DFT results

At the r2SCAN+rVV10 level, a film of TaO$_{2}$ (110) (P4$_{2}$/mnm) on NbAu$_{2}$ (10$\bar{1}$0) (P6/mmm) shows a work of separation W$_{sep}$ of 2.95 J m-2, a shortest interatomic distance across the interface of 2.10 Å and a Φ(TaO$_{2}$) − Φ(NbAu$_{2}$) of 0.66 eV.